First-principles data

Compound & Space group & Theory & Absorption of a small sphere in water (400 to 700 nm) [μm²/μm³] & Absorption of a small sphere in water (700 to 1350 nm) [μm²/μm³] \\
\hline
SrRhAs$_2$ & Imm2 & DFT-r2SCAN & 13 & 6.4 \\
ZrRh4Zn3 & R-3m & DFT-r2SCAN & 13 & 5.9 \\
Y$_2$ScRhGa$_3$Sn$_2$ & Amm2 & DFT-r2SCAN & 11 & 3.5 \\
MnAu & P4/mmm & DFT-r2SCAN & 18 & 6.7 \\
Mg8Pd2Sn & C2/m & DFT-r2SCAN & 12 & 2.8 \\
Y$_2$MgTe$_3$ & R$\bar{3}$c & r²SCAN+rVV10 & 12 & 14 \\
ScAlSn & Cmcm & DFT-r2SCAN & 14 & 4.7 \\
Ba$_4$Mg & I4/mmm & DFT-r2SCAN & 41 & 9.3 \\
Hf$_4$Pd$_{15}$In & P4/mmm & DFT-r2SCAN & 7.5 & 2.1 \\
Sr$_4$Cu$_2$Au$_5$ & P2/m & DFT-r2SCAN & 24 & 11 \\
ScFe$_6$Ge$_6$ & P6/mmm & DFT-r2SCAN & 12 & 4.5 \\
YGa$_3$ & R$\bar{3}$m & DFT-r2SCAN & 10 & 2.9 \\
TaAl & Cmmm & DFT-r2SCAN & 17 & 4.1 \\
Ag4Al & I4/m & DFT-r2SCAN & 27 & 0.87 \\
Mg$_4$Ag$_2$Zn$_2$Ga & P$\bar{1}$ & DFT-r2SCAN & 8.8 & 2.5 \\
Cu13Zn3 & P-6m2 & DFT-r2SCAN & 24 & 1.7 \\
ScCuAuGa & F$\bar{4}$3m & DFT-r2SCAN & 20 & 4.0 \\
SrCaMg$_2$Ag$_4$ & R$\bar{3}$m & DFT-r2SCAN & 37 & 4.5 \\
ZrVP & P4/nmm & DFT-r2SCAN & 13 & 4.7 \\
Y$_3$Ag & Pnma & DFT-r2SCAN & 22 & 5.2 \\
Sr2RuTaO6 & Fm-3m & DFT-r2SCAN & 4.1 & 1.4 \\
AgAl2 & P4/nmm & DFT-r2SCAN & 3.7 & 1.9 \\
BaGa$_2$Sb$_2$ & R$\bar{3}$m & r²SCAN+rVV10 & 9.0 & 1.7 \\
ReRh$_2$Pt$_2$ & I4/mmm & DFT-r2SCAN & 8.5 & 2.1 \\
ScPd9Zn2 & P4/mmm & DFT-r2SCAN & 14 & 6.2 \\
TiIrPdAl & F-43m & DFT-r2SCAN & 12 & 8.2 \\
CaNi$_4$Sn & F$\bar{4}$3m & DFT-r2SCAN & 21 & 4.5 \\
Ba2SnBiP & P21/m & r²SCAN+rVV10 & 11 & 2.7 \\
CaPd$_3$Bi & Imma & DFT-r2SCAN & 21 & 5.4 \\
HfTiRh$_2$ & P4/mmm & DFT-r2SCAN & 13 & 4.8 \\
CaCuAu & C2/m & DFT-r2SCAN & 25 & 7.7 \\
Ta$_3$WTe$_2$S$_6$ & Imm2 & r²SCAN+rVV10 & 6.3 & 6.1 \\